Q: What does DFT-LDA give for wurtzite AlN doped with 16.7% Y on the cation sites, with the dopants aligned in continuous columns along the c axis (monodomain state, Al₄₀Y₈N₄₈ cell at its equilibrium lattice parameters) (remark: not checked against measurements)?
A: The piezoelectric modulus e33 is 1.88 C m⁻², the piezoelectric modulus e31 is -0.74 C m⁻², the piezoelectric modulus e15 is -0.43 C m⁻² and the piezoelectric stress constant e31,f of a clamped thin film is -1.45 C m⁻².

Task: estimate the r2SCAN+rVV10 result for wurtzite AlN with B on 16.7% of the cation sites (stress-free, one quasi-random Al40B8N48 cell, single domain) (remark: not checked against measurements).
Answer: piezoelectric modulus e33 1.18 C m⁻², piezoelectric modulus e31 -0.46 C m⁻², piezoelectric modulus e15 -0.13 C m⁻² and piezoelectric stress constant e31,f of a clamped thin film -0.81 C m⁻²

Q: What does HSE give for wurtzite GaN co-doped with Mg (12.5% of cation sites) and Mo (4.17% of cation sites) (zero pressure, one Ga₄₀Mg₆Mo₂N₄₈ SQS, single-domain state) (remark: not checked against measurements)?
A: The piezoelectric modulus e33 is 0.90 C m⁻², the piezoelectric modulus e31 is -0.38 C m⁻², the piezoelectric modulus e15 is -0.24 C m⁻² and the piezoelectric stress constant e31,f of a clamped thin film is -0.64 C m⁻².

Task: estimate the r²SCAN result for wurtzite AlN co-doped with Zn (16.7% of cation sites) and Si (16.7% of cation sites) ((0001) film, equibiaxial strain -2%, one SQS realization (Al₃₂Zn₈Si₈N₄₈), single polarization domain) (remark: not checked against measurements).
Answer: piezoelectric modulus e33 0.83 C m⁻², piezoelectric modulus e31 -0.65 C m⁻², piezoelectric modulus e15 -0.43 C m⁻² and piezoelectric stress constant e31,f of a clamped thin film -0.86 C m⁻²

Q: What does r²SCAN give for wurtzite AlN co-doped with Mg (8.33% of cation sites) and Ge (8.33% of cation sites) (zero pressure, one Al₄₀Mg₄Ge₄N₄₈ SQS, single-domain state) (remark: not checked against measurements)?
A: The piezoelectric modulus e33 is 1.41 C m⁻², the piezoelectric modulus e31 is -0.56 C m⁻², the piezoelectric modulus e15 is -0.31 C m⁻² and the piezoelectric stress constant e31,f of a clamped thin film is -0.96 C m⁻².

Task: estimate the HSE result for wurtzite Al₀.₇₅Sc₀.₂₅N with 8.33% Hf on the cation sublattice and 8.33% C on the anion sublattice (zero pressure, one Al₃₂Sc₁₂Hf₄C₄N₄₄ SQS, single-domain state) (remark: not checked against measurements).
Answer: piezoelectric modulus e33 2.60 C m⁻², piezoelectric modulus e31 -0.74 C m⁻², piezoelectric modulus e15 -0.21 C m⁻² and piezoelectric stress constant e31,f of a clamped thin film -2.24 C m⁻²

Task: estimate the DFT-LDA result for wurtzite Al₀.₇₅Sc₀.₂₅N alloyed with La at 16.7% of the cation sites ((0001) film, equibiaxial strain -2%, one SQS realization (Al₂₈Sc₁₂La₈N₄₈), single polarization domain) (remark: not checked against measurements).
Answer: piezoelectric modulus e33 1.62 C m⁻², piezoelectric modulus e31 -0.92 C m⁻², piezoelectric modulus e15 -0.83 C m⁻² and piezoelectric stress constant e31,f of a clamped thin film -1.74 C m⁻²

Q: What does GGA-PBEsol give for polar orthorhombic (Pca21) HfO2 with W on 6.25% of the cation sites and compensating vacancies on 3.12% of the cation sites (stress-free, one quasi-random Hf29W2O64 cell, single domain, axis 1 the long one and 3 along the polarization as counted from fluorite) (remark: not checked against measurements)?
A: The piezoelectric modulus e33 is -1.44 C m⁻², the piezoelectric modulus e31 is -2.02 C m⁻², the piezoelectric modulus e32 is -1.49 C m⁻², the piezoelectric modulus e15 is -0.28 C m⁻² and the piezoelectric modulus e24 is 0.56 C m⁻².